Simulation summary

Compound & System & Theory & Remark & Result \\
\hline
otherwise clean silicon(001)-2×1, strained by +1.5% in-plane & reaction SiH2* → SiH* + H* (decomposition of an adsorbed fragment; the group's H moves to a surface Si atom that is bonded to its site) bridging neighbouring atoms of two dimers in one row (Si and Si), 2.44 nm² surface cell & rev-vdW-DF2//r2SCAN+rVV10 & not checked against measurements; a bare dimer is flat rather than buckled in some state; a state with two lone dangling bonds may have a lower, spin-polarized form; on this stretched face a flat dimer may be lower & reaction energy ΔE 0.13 eV \\
elementary step *SiCl$_{4}$ → *SiCl$_{3}$ + *Cl on tetragonal-phase MoSi$_{2}$(110) with mixed Mo/Si termination & - & rev-vdW-DF2 & not checked against measurements & energy of reaction with all species adsorbed separately -0.46 eV \\